crystal  case  functional  remark  result
subsurface interstitial F under the stepped Rh(211) surface  the most weakly bound atom of an adsorbed layer of 5.6 F atoms/nm² (4 per cell), with the others left on the surface, most stable site up to 2.15 Å deep  rev-vdW-DF2  metastable, as a structure with a displaced host atom lies lower  largest displacement of a host atom (in the cell, from all its F atoms together) 0.59 Å; strain energy of the host lattice (in the cell, from all its F atoms together) 2.53 eV
nitrogen interstitial in the subsurface region of ScSi(010) (Sc-terminated)  axes c < a < b, the most weakly bound atom of an adsorbed layer of 5.2 N atoms/nm² (3 per cell), with the others left on the surface, most stable site up to 2.15 Å deep  rev-vdW-DF2  -  largest displacement of a host atom (in the cell, from all its N atoms together) 0.74 Å; strain energy of the host lattice (in the cell, from all its N atoms together) 1.63 eV
transition state for diffusion of Cl into the Si-terminated C54-TiSi2(111) surface  axes a < b < c, 1.5 Cl atoms/nm², between its most stable site on the surface and that 2.15 to 4.3 Å deep  rev-vdW-DF2  the clean surface is partly reconstructed; the saddle leads to a state with a displaced host atom  largest displacement of a host atom 1.43 Å; strain energy of the host lattice 3.35 eV
the transition state for diffusion of O into the Al-terminated RuAl(100) surface  the most weakly bound atom of an adsorbed layer of 5.6 O atoms/nm² (4 per cell), with the others left on the surface, between its most stable site on the surface and that up to 2.15 Å deep  rev-vdW-DF2  the saddle leads to a state with another adatom moved  largest displacement of a host atom (in the cell, from all its O atoms together) 0.98 Å; strain energy of the host lattice (in the cell, from all its O atoms together) 3.84 eV
transition state for N diffusion into Al-terminated Al$_{3}$Ti(110)  1.4 N atoms/nm², between its most stable site up to 2.15 Å deep and that 2.15 to 5 Å deep  rev-vdW-DF2  -  largest displacement of a host atom 0.22 Å; strain energy of the host lattice 0.58 eV
TS for N hopping inward at Ni(111) in its ferromagnetic state  the most weakly bound atom of an adsorbed layer of 4.2 N atoms/nm² (2 per cell), with the others left on the surface, between its most stable site on the surface and that up to 2.15 Å deep  rev-vdW-DF2  the saddle leads to a state with another adatom moved  largest displacement of a host atom (in the cell, from all its N atoms together) 0.98 Å; strain energy of the host lattice (in the cell, from all its N atoms together) 1.71 eV
hydrogen interstitial in the subsurface region of NiAl(100) (Al-terminated)  the most weakly bound atom of an adsorbed layer of 10.6 H atoms/nm² (7 per cell), with the others left on the surface, most stable site 2.15 to 4.3 Å deep  rev-vdW-DF2  -  largest displacement of a host atom (in the cell, from all its H atoms together) 0.20 Å; strain energy of the host lattice (in the cell, from all its H atoms together) 0.44 eV